According to transition-state theory on HSE06-D3(BJ)//r2SCAN+rVV10, the reaction [C2H3O2]* + WCl5 → Cl* + [C2H3O2]WCl4 at a full inhibitor layer of acetic acid (bound by AcOH + OH* → C2H3O2* + H2O; 3.4 per nm²) on amorphous SiO2 with 4.1 OH/nm² (1.45 nm² surface unit cell, gas-phase pressure of 10 Pa) (remark: not checked against measurements; an unconfirmed saddle; one patch of a glass that a learned potential made; the slab has a lower form; with estimated vibrations) has an Arrhenius activation energy for reaction from the adsorbed state (400 °C) of 1.89 eV, a log10 of the rate constant from the adsorbed state in s⁻¹ at 400 °C of -0.9, a log10(k_rev/s⁻¹) at 400 °C of 0.9 and a log10 of the reaction probability per surface collision at 400 °C of -9.2. At the transition-state theory on optB88-vdW//r2SCAN+rVV10 level, the reaction N-H* + AlMe2(OiPr) → N-AlMe2* + iPrOH (AlMe2(OiPr) = isopropoxodimethylaluminium) on a-Si3N4 with an areal density of 4.3 per nm² for NH2 and 4.3 per nm² for NH (1.16 nm² surface unit cell, gas-phase pressure of 10 Pa) (remark: r2SCAN+rVV10 missed its lab check on sticking probabilities; a lower path may exist; its edge-sharing tetrahedra may be unusually reactive; one patch of a glass that a learned potential made; the slab has a lower form) shows an Arrhenius activation energy for reaction from the adsorbed state (250 °C) of 0.56 eV, a log10 of the rate constant from the adsorbed state in s⁻¹ at 250 °C of 7.2, a log10(k_rev/s⁻¹) at 250 °C of 10.3 and a log10 of the reaction probability per surface collision at 250 °C of 0.0. According to transition-state theory on rev-vdW-DF2//r2SCAN+rVV10, the reaction HfCpCl3 → C5H4Cl3Hf* + H* (by C-H scission; HfCpCl3 = trichloro(cyclopentadienyl)hafnium) at a full inhibitor layer of aniline (bound by aniline → C6H6N* + ½ H2; 2.0 per nm²) on clean W(110) (1.48 nm² surface unit cell, gas-phase pressure of 10 Pa) (remark: not checked against measurements; with estimated vibrations) has an Arrhenius activation energy for reaction from the adsorbed state (250 °C) of 0.45 eV, a log10 of the rate constant from the adsorbed state in s⁻¹ at 250 °C of 8.8, a log10(k_rev/s⁻¹) at 250 °C of 9.6 and a log10 of the reaction probability per surface collision at 250 °C of -2.7. According to transition-state theory on rev-vdW-DF2//r2SCAN+rVV10, the reaction Ru(EtCp)2 → C14H17Ru* + H* (by C-H scission; Ru(EtCp)2 = bis(ethylcyclopentadienyl)ruthenium) at a full inhibitor layer of butanal (bound by butanal → C4H7O* + ½ H2; 3.8 per nm²), less one molecule per cell, on clean Ru(0001) (1.57 nm² surface unit cell, gas-phase pressure of 10 Pa) (remark: not checked against measurements; the inhibitors move aside, over an unknown barrier; with estimated vibrations) has an Arrhenius activation energy for reaction from the adsorbed state (250 °C) of 0.18 eV, a log10 of the rate constant from the adsorbed state in s⁻¹ at 250 °C of 11.1, a log10(k_rev/s⁻¹) at 250 °C of 7.0 and a log10 of the reaction probability per surface collision at 250 °C of -0.5. At the transition-state theory on optB88-vdW//r2SCAN+rVV10 level, the reaction O-H* + Hf(NMe2)4 → O-Hf(NMe2)3* + HNMe2 (Hf(NMe2)4 = tetrakis(dimethylamido)hafnium) at a full inhibitor layer of chlorotrimethylsilane (bound by SiMe3Cl + H* → SiC3H9* + HCl; 2.5 per nm²) on amorphous HfO2 with 6.7 OH/nm² (1.19 nm² surface unit cell, gas-phase pressure of 10 Pa) (remark: not checked against measurements; a surface atom is drawn up, over an unknown barrier; from a constrained structure, not a true saddle; one patch of a glass that a learned potential made; the true top may be higher; with estimated vibrations) shows an Arrhenius activation energy for reaction from the adsorbed state (250 °C) of 1.51 eV, a log10 of the rate constant from the adsorbed state in s⁻¹ at 250 °C of -4.7, a log10(k_rev/s⁻¹) at 250 °C of 4.4 and a log10 of the reaction probability per surface collision at 250 °C of -13.4.